Calculated properties

We ran vdW-DF-C09 on the Au-Ag-In compound Au2AgIn (C2/m) (remark: doubtful: it includes the strain energy of another functional's geometry) and found that its E_f is -0.12 eV/atom. When AgAuZnSiTe4 (I-4) is calculated with DFT-r2SCAN, the E_f is -0.16 eV/atom. When the Sr-Cu compound Sr2Cu (Pnnm) is calculated with vdW-DF-C09, the E_f is 0.09 eV/atom. When Zr3S3Se2Te (Cm) is calculated with vdW-DF-cx (remark: doubtful: it includes the strain energy of another functional's geometry), the E_f is -1.44 eV/atom. We ran vdW-DF3-opt1 on the Hf-Ti-Ru-Al compound HfTi2Ru3Al6 (Imm2) and found that its E_f is -0.53 eV/atom. We ran DFT-PBEsol on NaSr2AcTeSe3 (Pm) and found that its E_f is -1.78 eV/atom. We ran DFT-r2SCAN on the Ta-Mo compound TaMo7 (Cmmm) and found that its E_f is -0.07 eV/atom. We ran DFT-PBEsol on Ni2AuCu3 (P4/mmm) and found that its E_f is 0.04 eV/atom. When the tungsten sulfide WS3 (P4/ncc) is calculated with r²SCAN+D3(BJ), the E_f is -0.48 eV/atom. When ordered Rb0.5Na0.5CdP (P4mm) is calculated with PET-MAD-S 1.6 (machine-learned potential), the E_f is -0.42 eV/atom. We ran rSCAN on the Ta-V-Rh compound Ta2VRh (P4/mmm) and found that its E_f is -0.33 eV/atom. When the Sc-Ti-Al compound ScTiAl4 (F-43m) is calculated with DFT-r2SCAN, the E_f is -0.46 eV/atom. We ran DFT-r2SCAN on the Ti-Ir-In compound TiIr2In (Fm-3m) and found that its E_f is -0.57 eV/atom. We ran DFT-HSE06 on Nb5As2P3 (P-6m2) and found that its E_f is -1.05 eV/atom. When ordered AlP0.4As0.6 (R3m) is calculated with DFT-r2SCAN, the E_f is -0.67 eV/atom. When ordered In0.8Ga0.2As0.4P0.6 (R3m) is calculated with DFT-r2SCAN, the E_f is -0.37 eV/atom. We ran DFT-PBEsol on Ba3SiS5 (I4/mcm) and found that its E_f is -1.80 eV/atom. When Cs2RbRhCl6 (Fm-3m) is calculated with DFT-r2SCAN, the E_f is -1.75 eV/atom. We ran r²SCAN+D3(BJ)-ATM on In4Al3P6As (R3m) and found that its E_f is -0.48 eV/atom. When ordered BaMgTe1.5Se0.5 (Pm) is calculated with DFT-r2SCAN, the E_f is -1.52 eV/atom. When the Ti-Mo-Ru compound TiMo3Ru4 (P-6m2) is calculated with DFT-HSE06, the E_f is 0.04 eV/atom. When PbCd3Se2Te2 (Amm2) is calculated with DFT-HSE06 (remark: doubtful: it includes the strain energy of another functional's geometry), the E_f is -0.58 eV/atom. We ran DFT-HSE06 on HfCu6Ga (P4/mmm) (remark: doubtful: it includes the strain energy of another functional's geometry) and found that its E_f is 0.01 eV/atom. We ran DFT-r2SCAN on La2Pd2O3N (Fmmm) and found that its E_f is -1.80 eV/atom.